Calculations on a top Al atom (originally bonded to 3 N and 3 F) carrying 3 Cl (the surface has 3 F fewer) on AlN(0001), with three F for every four top Al atoms (surface unit cell of 1.33 nm²) with r2SCAN+rVV10 (remark: the polar slab has an unscreened field) yield a Bader charge on Al of 2.50 e, a Σq_Bader over the ligands of -2.50 e, a distance the Al atom is displaced outwards of -0.08 Å, a shortest aluminum–surface bond length of 1.90 Å and a no. of Al-surface bonds left of 3. Calculations on Ca-substituted perovskite SrTiO3 (4 Ca on Sr sites per 8 formula units) (one quasi-random cell, (001) film clamped to the lattice of SrVO3, space group Pm) with PBEsol (remark: not checked against measurements; the perovskite cell's tilts and polarity may come from its cation order; for one orientation of the dopants) yield a strain energy referenced to the fully relaxed, stress-free cell of 22.7 meV per formula unit. Calculations on the gas-phase dissociative electron attachment e⁻ + Mo(O2CH) → Mo⁻ + O2CH with r2SCAN-D4//ωB97X-D3(BJ) (remark: not checked against measurements) yield a reaction threshold energy from thermochemistry at 0 K of 3.08 eV. Calculations on a free-standing (011) slab of monoclinic (P21/c) HfO2 with 8 cation layers (relaxed in-plane lattice parameters, as-cut surface areas, clean surfaces) with r2SCAN+rVV10 (remark: not checked against measurements) yield a mean cation–O bond length for 2-coordinate O at the surface of 1.97 Å, an average net atomic charge (Bader) of surface oxygen with 2 cation neighbors of -1.21 e, a mean cation–O bond length for 3-coordinate O at the surface of 2.11 Å and an average net atomic charge (Bader) of surface oxygen with 3 cation neighbors of -1.32 e. Calculations on the Σ31 (651)[-111] symmetric tilt grain boundary in CsCl-type NiAl with RPBE (remark: not checked against measurements; a lower structure may exist; may depend on the cell's size) yield a work of separation of 2.15 J m⁻². With r2SCAN + a Boltzmann size-effect model, we obtain for fluorite-type cobalt disilicide (space group Fm-3m, no. 225) ((110)-oriented single crystal, current in the (110) plane at 90° to [1-10], completely diffuse boundary scattering at the surfaces) (remark: not checked against measurements; its bulk resistivity comes from a calculation that missed its lab check) a 295 K resistivity of a square nanowire, 5 nm × 5 nm cross-section of 24.6 μΩ·cm, a 295 K resistivity of a square nanowire, 10 nm × 10 nm cross-section of 16.8 μΩ·cm and a 295 K resistivity of a square nanowire, 20 nm × 20 nm cross-section of 12.7 μΩ·cm. With r2SCAN ΔSCF on r2SCAN+rVV10 geometries, we obtain for a surface Al atom (bonded to 6 Ru and 3 Al, and to Ti of the adsorbate; 0.1 Å below the adsorbate-free surface's top heavy atom; one of 2 alike) beside reacted TiBr4 (split into Br3Ti (on Al and Ru) and Br (on Ru)) on clean (110)-oriented RuAl surface (at a coverage of 1.00/nm²) (remark: its lab check passed, but had no case like this; other products may be lower) a ΔBE(Al 2p3/2) vs. the substrate peak of 0.24 eV, an initial-state term of ΔEB(Al 2p3/2) relative to the substrate line of 0.47 eV and a relaxation contribution to the Al 2p3/2 chemical shift with respect to the substrate peak of -0.23 eV. With harmonic transition-state theory on r2SCAN+rVV10//rev-vdW-DF2, we obtain for the elementary step (CH3)2NNH2(ad) → N(CH3)2(ad) + NH2(ad) on ε-TaN(10-11) terminated by N atoms (remark: the same calculation in rev-vdW-DF2 missed its lab check on barriers) a log10(kf/s⁻¹) at 200 °C of 9.9, a log10(kf/s⁻¹) at 300 °C of 10.5, a log10(kf/s⁻¹) at 400 °C of 11.0, a log₁₀(k_−1/s⁻¹), reverse step, per site with θ = 1 for each reacting adsorbate, T = 300 °C of -20.8 and a reactive sticking coefficient at 300 °C (log10) of 0.0. Calculations on the homogeneous gas reaction VOCl3 + SiH2 → VO(SiH2Cl)Cl2 (bond insertion) with PW6B95-D3(BJ)//ωB97X-D3(BJ) (remark: the same calculation in ωB97M-V missed its lab check on transition metals' reaction enthalpies; a species has a lower, rearranged form) yield a ΔH of reaction at 298 K of -222.2 kJ/mol. Calculations on the protonolysis reaction Zn(CH3)2(g) + HCOOH(g) → Zn(HCOO)(CH3)(g) + CH4(g) with ωB97M-V//ωB97X-D3(BJ) (remark: this method missed its lab check on activation energies) yield an enthalpy of the singlet transition state relative to the separated reactants at 298 K of 3.5 kJ/mol. Calculations on CH2OH on Ir(111) with 3.9 preadsorbed F atoms per nm² (1.03 nm² surface supercell) with RPBE//rev-vdW-DF2 (remark: the same calculation in rev-vdW-DF2 missed its lab check on clean surfaces) yield a formation energy relative to CH4(g), H2O(g) and H2(g) of 1.12 eV and a shift in adsorption energy vs. the clean surface (positive if weaker) of -0.49 eV. With PBEsol + non-self-consistent spin-orbit coupling on rescaled r2SCAN geometries, we obtain for a free-standing 4.97 nm thick (0001) film of Os (space group P63/mmc) (23 atomic layers, 300 K, current along [1-100]) (remark: not checked against measurements) a ballistic-limit G/W (chemical potential shift Δμ = -0.2 eV) of 71.7 G₀/nm, a ballistic-limit G/W (chemical potential shift Δμ = -0.1 eV) of 72.3 G₀/nm, a ballistic-limit G/W (chemical potential shift Δμ = +0.1 eV) of 73.5 G₀/nm and a ballistic-limit G/W (chemical potential shift Δμ = +0.2 eV) of 74.3 G₀/nm. Calculations on an In atom (bonded to 6 O; 3.71 Å from the defect) at an O vacancy holding one H (charge -1; as H on metal; the missing O was bonded to 2 In and 2 Ga; nearest metals Ga at 2.0 Å, In at 2.2 Å, In at 2.4 Å, Ga at 2.5 Å and Ga at 3.3 Å) in amorphous In-Ga oxide (In:Ga = 3:1) with HSE06 on r2SCAN geometries (remark: such values missed their lab check, which had only other elements; a learned potential made the glass; it may ionize in a larger cell; metals trap two of the electrons, and in HSE06 such forms are almost never as stable as charge +1; includes a lasting rearrangement of the glass) yield a nuclear quadrupole interaction constant C_Q(¹¹⁵In) of 181 MHz. With r²SCAN, we obtain for C replacing O (C_O) in tetragonal rutile tin dioxide (most favourable atomic arrangement for each defect charge) (remark: the supercell may bias an open shell's anisotropy; not checked against measurements) a P_min (q = -1, EF at VBM), lowest principal value of the elastic dipole tensor Pij (P > 0 for expansion) of 9.9 eV, a middle eigenvalue of the elastic dipole tensor, charge state -1, EF at the valence band maximum (positive for lattice expansion) of 10.3 eV and a largest principal elastic dipole component, q = -1, Fermi level referenced to and set at the VBM (positive sign for lattice dilation) of 11.4 eV. Calculations on an O atom (bonded to 2 In, 1 Ga and 1 Zn; 3.70 Å from the defect) at interstitial H (charge -1; as a hydroxyl; nearest metals Zn at 2.5 Å, In at 2.5 Å, In at 2.5 Å, In at 2.7 Å and Zn at 2.9 Å) in amorphous In-Ga-Zn oxide (In:Ga:Zn = 4:2:3) with HSE06 on r2SCAN geometries (remark: such values missed their lab check; a learned potential made the glass; it may ionize in a larger cell; metals trap two of the electrons, and in HSE06 such forms are almost never as stable as charge +1) yield a ¹⁷O quadrupole coupling constant (C_Q) of 1.82 MHz. Calculations on C (carbon) (space group Fd-3m, no. 227) (compressive loading in the [100] direction, uniaxial stress state) with PBEsol yield a true stress in compression at 12% strain of 127.8 GPa, a true stress in compression at 14% strain of 148.0 GPa, a true stress in compression at 16% strain of 165.4 GPa, a true stress in compression at 18% strain of 179.0 GPa, a true stress in compression at 20% strain of 190.2 GPa and a true stress in compression at 22% strain of 199.1 GPa.